Computed values

Ag2Al3 (P-3m1)
functional: PBEsol
electronic density of states near the Fermi level (within about 0.2 eV): 0.316 states/eV per atom

RuTi4Al5 (P4/mmm)
functional: PBEsol
wavenumber of the lowest-lying optical phonon at the Brillouin zone centre (negative if imaginary): 81.65 1/cm

Si6H22N2O6P2 (P21/c)
functional: vdW-DF-C09
remark: doubtful
effective mass of electrons: 1.94 m_e

InGa6P4As3 (R3m)
functional: r2SCAN
effective mass of electrons: 0.12 m_e